First-principles data

monoclinic Ba₈IrPt₂In (space group P2/m, #10) by r²SCAN → Ba 5d projected DOS at the Fermi level (states/eV per Ba atom) 0.49, Ir 5d projected DOS at the Fermi level (states/eV per Ir atom) 0.091, Pt 5d projected DOS at the Fermi level (states/eV per Pt atom) 0.044, In 5s projected DOS at the Fermi level (states/eV per In atom) 0.030, In 5p projected DOS at the Fermi level (states/eV per In atom) 0.99